With detailed balance with unit sticking on optB88-vdW//rev-vdW-DF2, we obtain for Al(N(CH3)2)2(Me-amd) adsorbed on Al/Cu-terminated η2-CuAl(001) (axes b < c < a) (Me-amd: N,N'-dimethylacetamidinate) (remark: the same calculation in rev-vdW-DF2 missed its lab check on binding energies) a log10 of the rate constant for desorption in s⁻¹ at 200 °C of -9.9, a log10 of the rate constant for desorption in s⁻¹ at 300 °C of -4.2 and a log10 of the rate constant for desorption in s⁻¹ at 400 °C of -0.2. Calculations on Rh(100) with adsorbed CH2CCHCHCHCCH with detailed balance with unit sticking on RPBE//rev-vdW-DF2 (remark: the same calculation in rev-vdW-DF2 missed its lab check on binding energies) yield a log10 of the rate constant for desorption in s⁻¹ at 200 °C of -24.3, a log10 of the rate constant for desorption in s⁻¹ at 300 °C of -16.3 and a log10 of the rate constant for desorption in s⁻¹ at 400 °C of -10.7. With detailed balance with unit sticking on r²SCAN+rVV10//rev-vdW-DF2, we obtain for HCN adsorbed on Al/Cu-terminated θ-CuAl2(101) (remark: the same calculation in rev-vdW-DF2 missed its lab check on binding energies) a log10 of the rate constant for desorption in s⁻¹ at 200 °C of 1.0, a log10 of the rate constant for desorption in s⁻¹ at 300 °C of 3.8 and a log10 of the rate constant for desorption in s⁻¹ at 400 °C of 5.7. Calculations on HN(CH3)2 adsorbed on Al-terminated D023-ZrAl3(110) with detailed balance with unit sticking on rev-vdW-DF2 (remark: this method missed its lab check on binding energies) yield a log10 of the rate constant for desorption in s⁻¹ at 200 °C of 4.5, a log10 of the rate constant for desorption in s⁻¹ at 300 °C of 6.5 and a log10 of the rate constant for desorption in s⁻¹ at 400 °C of 8.0.